Computed values

Formula	Symmetry	Case	Theory	Height of the HSE06 conduction band edge above the water reduction level at pH 7 [eV]	VBM offset below the O₂/H₂O redox level at pH 7 (HSE06) [eV]	HSE06 minimum band-edge margin for overall water splitting at neutral pH [eV]
Cd2Sb2O7	Fd-3m	(110) face, against: water	band alignment (HSE06, as a correction to r2SCAN)	-1.49	2.47	-1.49